Formula & Case & Method & Remark & Dissociation energy into adsorbed 4-atom and 2-atom clusters [eV] \\
\hline
6-atom magnesium cluster adsorbed on the α-cristobalite SiO$_{2}$(101) surface bearing 2.4 trimethylsiloxy and 2.4 OH groups per nm² & best structure from the search, no reaction with the substrate & HSE06+D3(BJ)//r2SCAN+rVV10 & the same calculation in r2SCAN+rVV10 missed its lab check; may include a change of the surface itself; an atom lies within the surface; includes a change of depth between the clusters; rests on an intact structure that is metastable against reacting with the surface & 0.68 \\